First-principles data

[DFT-HSE06] O vacancy near the amorphous-Al2O3/bixbyite-In2O3(001) interface, in bixbyite In2O3, 4.7 Å from interface 1 (remark: one site in one model; this method missed its lab check): transition level above valence band of bixbyite In2O3 (+2/+1) = 2.60 eV